Computed values

formula, system, theory, remark, shortest nonbonded distance from adsorbate F to surface Ge [Å], largest change in C-F bond length on adsorption [Å], largest change in C-H bond length on adsorption [Å]
"CH₂F₂ on Si₀.₅Ge₀.₅(100)-(2×1):H, one H on every dimer atom", "coverage 0.82 per nm², intact", r2SCAN+rVV10, one random arrangement of the alloy, 3.26, 0.007, 0.000
"CHF₃ adsorbed on clean Ge(100)-(2×2), primitive cell, buckled dimers", "coverage 0.78 per nm², intact", r2SCAN+rVV10, -, 3.07, 0.009, -0.001